Formula	Symmetry	Case	Method	Result
Li2Mg2O3	P-3m1	-	a calculation of effective masses (r²SCAN on HSE06's structure, without spin-orbit coupling)	average hole effective mass 2.41 m_0; DOS effective mass of electrons m_de 0.47 m_0; electron effective mass in the lightest direction 0.43 m_0; m*_e along the heaviest axis 0.51 m_0; energy separation to the next conduction band at the CBM 2.87 eV; hole DOS mass 4.93 m_0
ScSbO3	Pnma	temperature: 300	Boltzmann equation in PET-MAD, on a structure that the potential relaxed and DFT didn't	directionally averaged lattice contribution to the thermal conductivity at 300 K (MLFF + BTE) 5.53 W/m-K; maximum directional lattice thermal conductivity κ_lat at T = 300 K (BTE with MLIP force constants) 6.98 W/m-K; lattice thermal conductivity along the least conductive direction at 300 K (BTE, machine-learned potential) 4.27 W/m-K; anisotropy factor κ_lat(max)/κ_lat(min) at T = 300 K from the BTE with MLIP force constants 1.63; orientation-averaged phonon thermal conductivity at 300 K excluding phonon-isotope scattering (BTE with MLIP force constants) 5.54 W/m-K; mean relative phonon linewidth at 300 K (BTE, machine-learning potential) 2.6 %
Ga2Al3SiSb4	C2	-	r2SCAN	heat of formation -0.13 eV per atom
KBaInSb2	Ima2	-	the Wannier-Mott model (on r²SCAN's masses and permittivity)	Wannier-Mott exciton radius 11.0 Å; Wannier-Mott exciton binding energy 0.078 eV
WMo2Se6	P3m1	-	HSE06	theoretical energy band gap 1.45 eV
KAuO2	Cmcm	-	G0W0 with spin-orbit coupling	theoretical energy band gap 4.03 eV
SrGa2	I41/amd	-	r2SCAN	heat of formation -0.56 eV per atom
BaAgBi	P63/mmc	-	r2SCAN	heat of formation -0.80 eV per atom
Zn4TeCl6	P63mc	-	r²SCAN+rVV10	mean atomic volume 31.5 Å^3/atom
Y2B2Cl	P63/mmc	-	r2SCAN	ρ(300 K) 18.3 micro-ohm cm
NbMoSeS2	P21/m	-	r2SCAN	heat of formation -0.99 eV per atom
LiAlI4	Pmn21	-	r²SCAN+rVV10	maximum thickness-extensional electromechanical coupling coefficient k_t² 1.9 %; maximum longitudinal piezoelectric charge constant 10.9 pC/N; highest effective piezoelectric constant e_33 along any direction 0.17 C/m²; maximum piezoelectric voltage constant g_33 154.0 mV m/N; hydrostatic piezoelectric coefficient d_h 4.5 pC/N; max. piezoelectric d_shear over all cuts 25.6 pC/N